Simulation summary

Calculations on the etch step I2(g) → I (on a further Si) + I (on a further Si), with the surface's Si-Si parted, and Si-H formed (the first reaction of I2 near the Si-Si back bond of (*Si)3SiI) on Si(111) surface with each topmost Si atom bonded to one H atom (1.15 nm² surface cell) with transition-state theory on RPBE//r2SCAN+rVV10 (remark: r2SCAN+rVV10 missed its lab check on barriers; another bond may react more easily; this method's largest rise lies between other states) yield a common logarithm of the rate in s⁻¹ per empty site for crossing the barrier from the gas at 1 Torr and 25 °C of -19.4, a common logarithm of the rate in s⁻¹ per empty site for crossing the barrier from the gas at 1 Torr and 250 °C of -10.0 and a common logarithm of the rate in s⁻¹ per empty site for crossing the barrier from the gas at 1 Torr and 600 °C of -4.9. Calculations on the etch step (*Ge)(*Si)SiCl2 + HCl(g) → (*Ge)SiCl3 + *SiH (HCl breaking the Si-Si back bond; once the site has reacted with 1 HCl) on Si0.5Ge0.5(100)-(2×1), with one Cl on each dimer atom (1.22 nm² cell) with transition-state theory on r2SCAN+rVV10 (remark: this method missed its lab check on barriers; includes the strain of a crowded layer; one random arrangement of the alloy; other bonds change too) yield a common logarithm of the rate in s⁻¹ per empty site for crossing the barrier from the gas at 1 Torr and 25 °C of -22.0, a common logarithm of the rate in s⁻¹ per empty site for crossing the barrier from the gas at 1 Torr and 250 °C of -11.5, a common logarithm of the rate in s⁻¹ per empty site for crossing the barrier from the gas at 1 Torr and 600 °C of -5.7, a base-10 logarithm of the first-order rate constant in s⁻¹ for reaction of the adsorbed reactant at 25 °C of -16.1 and a base-10 logarithm of the first-order rate constant in s⁻¹ for reaction of the adsorbed reactant at 250 °C of -4.6. With transition-state theory on HSE06-D3(BJ)//r2SCAN+rVV10 with a ωB97M-V cluster correction, we obtain for the reaction O-Ti(OtBu)3* + H2O → O-Ti(OH)(OtBu)2* + tBuOH (co-reactant's ligand exchange; following O-H* + Ti(OtBu)4 → O-Ti(OtBu)3* + tBuOH; the grafted Ti is bonded to one O of the surface) on α-cristobalite SiO2(101) with a single-silanol density of 4.9 nm⁻² (1.63 nm² supercell) (remark: r2SCAN+rVV10 missed its lab check on barriers; a higher saddle may lie on the way; the products lie above the transition state) a log_10 r for barrier crossing from the gas phase (r in s⁻¹ per unoccupied site, p = 1 Torr, T = 100 °C) of 1.7, a log_10 r for barrier crossing from the gas phase (r in s⁻¹ per unoccupied site, p = 1 Torr, T = 200 °C) of 1.6, a log_10 r for barrier crossing from the gas phase (r in s⁻¹ per unoccupied site, p = 1 Torr, T = 300 °C) of 1.6, a log_10 r for barrier crossing from the gas phase (r in s⁻¹ per unoccupied site, p = 1 Torr, T = 400 °C) of 1.5, a log10 of the first-order rate constant in s⁻¹ for barrier crossing from the adsorbed state at 100 °C of 3.4 and a log10 of the first-order rate constant in s⁻¹ for barrier crossing from the adsorbed state at 200 °C of 5.2. With transition-state theory on RPBE//r2SCAN+rVV10, we obtain for the reaction O-Ti(OiPr)3* + H2O → O-Ti(OH)(OiPr)2* + iPrOH (co-reactant's ligand exchange; following O-H* + Ti(OiPr)4 → O-Ti(OiPr)3* + iPrOH; the grafted Ti is bonded to two O and one OH of the surface) on amorphous Ta2O5 with 4.7 OH per nm² (1.27 nm² cell) (remark: r2SCAN+rVV10 missed its lab check on barriers; one patch of a glass that a learned potential made; the barrier may be largely the molecule's release from another site) a lg(r/s⁻¹) per free surface site, gas → TS, 1 Torr, 100 °C of -0.4, a lg(r/s⁻¹) per free surface site, gas → TS, 1 Torr, 200 °C of 0.1, a lg(r/s⁻¹) per free surface site, gas → TS, 1 Torr, 300 °C of 0.4 and a lg(r/s⁻¹) per free surface site, gas → TS, 1 Torr, 400 °C of 0.7. Calculations on the reaction N-H* + Si(NCO)4 → N-Si(NCO)3* + HNCO (first ligand exchange) on β-Si3N4(0001) with 6.0 NH2 and 6.0 NH per nm² (1.50 nm² cell) with transition-state theory on r2SCAN+rVV10 (remark: this method missed its lab check on barriers) yield a log_10 r for barrier crossing from the gas phase (r in s⁻¹ per unoccupied site, p = 1 Torr, T = 100 °C) of 2.4, a log_10 r for barrier crossing from the gas phase (r in s⁻¹ per unoccupied site, p = 1 Torr, T = 200 °C) of 1.2, a log_10 r for barrier crossing from the gas phase (r in s⁻¹ per unoccupied site, p = 1 Torr, T = 300 °C) of 0.4, a log_10 r for barrier crossing from the gas phase (r in s⁻¹ per unoccupied site, p = 1 Torr, T = 400 °C) of -0.1, a log10 of the first-order rate constant in s⁻¹ for barrier crossing from the adsorbed state at 100 °C of 9.6 and a log10 of the first-order rate constant in s⁻¹ for barrier crossing from the adsorbed state at 200 °C of 10.2. With transition-state theory on rev-vdW-DF2//r2SCAN+rVV10, we obtain for the etch step (*Ge)GeH2Cl + H(g) → *Ge• + GeH3Cl(g) (H• breaking the last Ge-Ge back bond) on H-terminated Ge(111) with one H per top-layer Ge atom (1.25 nm² surface cell) (remark: r2SCAN+rVV10 missed its lab check on barriers; semilocal DFT tends to lower or remove radicals' barriers) a log10 of the pseudo-first-order rate constant in s⁻¹ per free site, from the gas at 1 Torr and 25 °C of 5.5, a log10 of the pseudo-first-order rate constant in s⁻¹ per free site, from the gas at 1 Torr and 250 °C of 5.4 and a log10 of the pseudo-first-order rate constant in s⁻¹ per free site, from the gas at 1 Torr and 600 °C of 5.3. Calculations on the ligand transfer F* + PCl3 → Cl* + PFCl2, which hands Cl to a top Zn atom (originally bonded to 4 F and 1 O) on fluorinated wurtzite ZnO (10-10) surface with an F coverage of 11.9 nm⁻² (1.34 nm² surface cell) with transition-state theory on HSE06-D3(BJ)//r2SCAN+rVV10 (remark: r2SCAN+rVV10 missed its lab check on barriers; a higher saddle may lie on the way; the barrier may be largely the molecule's release from another site; the surface is metastable, as it has a lower form) yield a log10 of the pseudo-first-order rate constant in s⁻¹ per free site, from the gas at 1 Torr and 150 °C of 0.3, a log10 of the pseudo-first-order rate constant in s⁻¹ per free site, from the gas at 1 Torr and 250 °C of 0.3, a log10 of the pseudo-first-order rate constant in s⁻¹ per free site, from the gas at 1 Torr and 350 °C of 0.4, a log10 of the first-order rate constant in s⁻¹ for reaction of the adsorbed reactant at 150 °C of 5.4, a log10 of the first-order rate constant in s⁻¹ for reaction of the adsorbed reactant at 250 °C of 6.7 and a log10 of the first-order rate constant in s⁻¹ for reaction of the adsorbed reactant at 350 °C of 7.6. With transition-state theory on RPBE//r2SCAN+rVV10, we obtain for the reaction GeH4(g) → GeH3* + H* (dissociative adsorption; GeH3 goes to the In atom and H to the P atom) at two bonded surface atoms (bare In and bare P) on clean (110)-oriented InP surface (1.47 nm² surface cell) (remark: r2SCAN+rVV10 missed its lab check on barriers) a lg(r/s⁻¹) per free surface site, gas → TS, 1 Torr, 400 °C of -6.5, a lg(r/s⁻¹) per free surface site, gas → TS, 1 Torr, 550 °C of -4.6 and a lg(r/s⁻¹) per free surface site, gas → TS, 1 Torr, 700 °C of -3.2. Calculations on the ligand transfer F* + HI → I* + HF, which hands I to a top Al atom (originally bonded to 6 F) on α-AlF3(01-12), six-coordinated site (1.92 nm² surface cell) with transition-state theory on ωB97M-V//r2SCAN+rVV10 (remark: r2SCAN+rVV10 missed its lab check on barriers; a higher saddle may lie on the way; the barrier may be largely the molecule's release from another site; the products lie above the transition state) yield a log10 of the pseudo-first-order rate constant in s⁻¹ per free site, from the gas at 1 Torr and 150 °C of -0.7, a log10 of the pseudo-first-order rate constant in s⁻¹ per free site, from the gas at 1 Torr and 250 °C of 0.1, a log10 of the pseudo-first-order rate constant in s⁻¹ per free site, from the gas at 1 Torr and 350 °C of 0.6, a log10 of the first-order rate constant in s⁻¹ for reaction of the adsorbed reactant at 150 °C of 0.9, a log10 of the first-order rate constant in s⁻¹ for reaction of the adsorbed reactant at 250 °C of 3.3 and a log10 of the first-order rate constant in s⁻¹ for reaction of the adsorbed reactant at 350 °C of 4.9. Calculations on the reaction NH3(g) + CH3* → NH2* + CH4(g) (exchange with a surface group; the molecule's H atom bonds to the surface group's C atom, and the rest of the molecule stays on the surface) at a surface In atom on otherwise bare InN(11-20) (H* on an N next to the site, 1.40 nm² cell) with transition-state theory on r2SCAN+rVV10 (remark: not checked against measurements) yield a lg(r/s⁻¹) per free surface site, gas → TS, 1 Torr, 550 °C of 1.3, a lg(r/s⁻¹) per free surface site, gas → TS, 1 Torr, 700 °C of 1.4, a log₁₀ of the first-order rate constant for reaction from the adsorbed state, in s⁻¹, at 400 °C of 0.9, a log₁₀ of the first-order rate constant for reaction from the adsorbed state, in s⁻¹, at 550 °C of 3.1 and a log₁₀ of the first-order rate constant for reaction from the adsorbed state, in s⁻¹, at 700 °C of 4.5. With transition-state theory on RPBE//r2SCAN+rVV10, we obtain for the reaction N-AlMeCl* + H → N-AlCl* + CH4 (ligand's removal by a hydrogen atom; following N-H* + AlMe2Cl → N-AlMeCl* + CH4; the grafted Al is bonded to one N and one NH2 of the surface) on AlN(10-10) passivated with one NH2 group per top-layer Al and one H atom per top-layer N (0.93 nm² supercell) (remark: not checked against measurements) a log_10 r for barrier crossing from the gas phase (r in s⁻¹ per unoccupied site, p = 1 Torr, T = 100 °C) of -3.8, a log_10 r for barrier crossing from the gas phase (r in s⁻¹ per unoccupied site, p = 1 Torr, T = 200 °C) of -1.9, a log_10 r for barrier crossing from the gas phase (r in s⁻¹ per unoccupied site, p = 1 Torr, T = 300 °C) of -0.6 and a log_10 r for barrier crossing from the gas phase (r in s⁻¹ per unoccupied site, p = 1 Torr, T = 400 °C) of 0.3. Calculations on the reaction O-GaMe2* + H2O → O-GaMe(OH)* + CH4 (co-reactant's ligand exchange; following O-H* + GaMe3 → O-GaMe2* + CH4; the grafted Ga is bonded to one O and one OH of the surface) on hydroxylated α-Al2O3(0001) surface with 15.3 nm⁻² of bridging OH (1.37 nm² supercell) with transition-state theory on rev-vdW-DF2//r2SCAN+rVV10 (remark: r2SCAN+rVV10 missed its lab check on barriers) yield a log_10 r for barrier crossing from the gas phase (r in s⁻¹ per unoccupied site, p = 1 Torr, T = 100 °C) of -3.1, a log_10 r for barrier crossing from the gas phase (r in s⁻¹ per unoccupied site, p = 1 Torr, T = 200 °C) of -2.0, a log_10 r for barrier crossing from the gas phase (r in s⁻¹ per unoccupied site, p = 1 Torr, T = 300 °C) of -1.2, a log_10 r for barrier crossing from the gas phase (r in s⁻¹ per unoccupied site, p = 1 Torr, T = 400 °C) of -0.7, a log10 of the first-order rate constant in s⁻¹ for barrier crossing from the adsorbed state at 100 °C of -0.3 and a log10 of the first-order rate constant in s⁻¹ for barrier crossing from the adsorbed state at 200 °C of 2.6.